Relaxed structures from a DFT study of La on Zr's site next to Ti on Hf's site in HfZrO4 (Pc); polar orthorhombic phase, Hf and Zr in alternate (001) planes

They can include metastable forms, forms that only their symmetry keeps from distorting, and reference structures, such as a clean host or a free molecule. Many lattices were held, and may come from another functional. Learned potentials proposed many of the starting structures, and made any amorphous part.

A supercell with the defect (23 Hf, 1 La, 96 O, 1 Ti and 23 Zr atoms, net moment 1 μB), relaxed in HSE06:
144
Lattice="-5.2731 -10.1022 5.0861 -5.25 5.0511 -10.1482 5.2808 -5.0511 -10.1641" pbc="T T T"
La 0.012 -1.365 -17.745
O -1.392 -4.863 -16.525
O -1.404 0.197 -16.426
O -0.776 -2.258 -15.696
Hf -2.438 -6.219 -15.236
Hf 0.22 -3.902 -15.162
Hf -2.443 -1.172 -15.175
O -3.809 -5.225 -13.964
O -1.179 -4.868 -13.962
O -3.821 -0.173 -13.911
O -1.175 0.196 -13.935
O -4.548 -7.907 -13.424
O -1.901 -7.211 -13.442
O -4.551 -2.863 -13.433
O 0.743 -2.886 -13.39
O -1.954 -2.133 -13.305
Zr -2.745 -8.876 -12.673
Zr -5.403 -6.23 -12.665
Zr -0.134 -6.236 -12.67
Zr -2.785 -3.861 -12.676
Zr 2.523 -3.867 -12.65
Zr -0.135 -1.178 -12.693
Zr -2.782 1.22 -12.658
O -1.35 -9.904 -11.415
O -4.044 -5.188 -11.404
O 1.228 -5.23 -11.391
O 3.874 -4.968 -11.436
O -1.399 -4.852 -11.405
O -1.405 0.191 -11.392
O -3.908 -10.162 -11.321
O -4.088 -0.123 -11.327
O -3.36 -7.817 -10.892
O -5.974 -7.23 -10.852
O -0.718 -7.243 -10.881
O 1.938 -2.869 -10.853
O -3.355 -2.827 -10.867
O -5.99 -2.204 -10.896
O -3.399 2.238 -10.932
O -0.685 -2.188 -10.844
Ti -5.158 1.177 -10.305
Hf -2.436 -11.239 -10.156
Hf 0.195 -8.924 -10.162
Hf -2.393 -1.199 -10.173
Hf -5.075 -8.906 -10.125
Hf -2.444 -6.202 -10.138
Hf 2.788 -6.229 -10.133
Hf -5.087 -3.857 -10.135
Hf 0.196 -3.881 -10.136
O 3.997 -4.808 -8.953
O -6.38 0.144 -9.002
O -1.195 -9.933 -8.897
O 1.418 -5.264 -8.875
O -3.827 -5.215 -8.883
O -6.456 -4.858 -8.882
O -1.191 -4.858 -8.876
O -1.15 0.176 -8.868
O -3.823 -10.288 -8.848
O -3.726 -0.314 -8.745
O -4.447 1.681 -8.592
O -1.92 -12.305 -8.385
O 3.245 -7.322 -8.427
O -1.915 -2.171 -8.357
O -4.551 -7.914 -8.334
O 0.653 -7.947 -8.349
O -7.187 -7.216 -8.339
O -1.938 -7.221 -8.345
O -4.558 -2.86 -8.331
O 0.728 -2.886 -8.347
O -7.185 -2.157 -8.343
Zr -0.161 -11.295 -7.61
Zr -2.781 -8.913 -7.59
Zr 2.438 -8.928 -7.613
Zr -5.412 -6.224 -7.612
Zr -0.156 -6.241 -7.598
Zr -2.781 -3.862 -7.601
Zr 2.524 -3.898 -7.609
Zr -8.047 -3.841 -7.599
Zr -5.422 -1.162 -7.593
Zr -0.111 -1.212 -7.601
Zr -2.659 1.152 -7.554
O -4.046 -10.289 -6.31
O 1.203 -10.293 -6.333
O -1.416 -9.935 -6.33
O -9.317 -5.217 -6.332
O -4.043 -5.232 -6.334
O 1.226 -5.237 -6.318
O -6.671 -4.855 -6.335
O -1.412 -4.875 -6.337
O -4.009 -0.183 -6.273
O -1.378 0.149 -6.296
O -3.452 2.297 -5.936
O -0.744 -12.332 -5.829
O -3.353 -7.907 -5.787
O 1.887 -7.898 -5.812
O -5.99 -7.253 -5.802
O -0.735 -7.256 -5.798
O -3.341 -2.864 -5.785
O -8.623 -2.826 -5.812
O 1.912 -2.843 -5.806
O -5.986 -2.187 -5.791
O -0.723 -2.217 -5.806
Hf 0.18 -13.978 -5.052
Hf -5.074 -8.924 -5.063
Hf 0.179 -8.923 -5.07
Hf -7.705 -6.222 -5.1
Hf -2.449 -6.222 -5.071
Hf -5.084 -3.868 -5.073
Hf 0.193 -3.877 -5.078
Hf -2.448 -11.283 -5.046
Hf -2.443 -1.199 -5.041
O -8.988 -5.126 -3.865
O -3.816 -10.275 -3.795
O -1.189 -9.923 -3.807
O -3.822 -5.224 -3.816
O -6.419 -4.879 -3.807
O -1.192 -4.878 -3.828
O -3.797 -0.177 -3.764
O -1.171 0.172 -3.805
O -4.572 -7.915 -3.269
O -7.254 -7.217 -3.281
O -1.931 -7.222 -3.269
O -4.557 -2.853 -3.286
O 0.706 -2.861 -3.303
O -1.907 -2.187 -3.253
O -1.93 -12.263 -3.242
Zr -2.783 -8.908 -2.518
Zr -5.416 -6.226 -2.535
Zr -0.158 -6.23 -2.533
Zr -2.796 -3.865 -2.547
Zr -0.121 -1.176 -2.549
O -1.422 -9.913 -1.251
O -4.036 -5.245 -1.26
O -1.413 -4.855 -1.295
O -4.044 -10.28 -1.246
O -6.044 -7.287 -0.761
O -3.378 -2.849 -0.754
O -3.366 -7.9 -0.714
O -0.688 -2.311 -0.67
Hf -2.458 -11.279 0.004
Hf -5.077 -8.918 0.016
Hf -2.435 -6.207 -0.005
O -3.832 -10.276 1.274
O -3.834 -5.233 1.258
O -4.568 -7.912 1.797
